First-principles data

* aqueous [NbO(O2)2(OH)]²⁻, roughly pentagonal pyramidal, singlet, ligand bound by 4 O; ligand, in any protonation state: peroxide: B3LYP-D4/C-PCM with no outer waters distance from the niobium center to the ligand's closest coordinating oxygen 2.017 angstrom, longest bond length from Nb to the ligand's O 2.026 Å, d(Nb–O_oxo) 1.766 angstrom, Nb–OH bond length 2.042 angstrom